Computed values

Sc incorporated on the Hf sublattice (Sc_Hf) in HfPdSn (No. 186) (1 in 12) was studied in r²SCAN+SOC, where its density of electronic states g(E) within roughly 0.4 eV on either side of the Fermi level equals 0.187 states/eV per atom.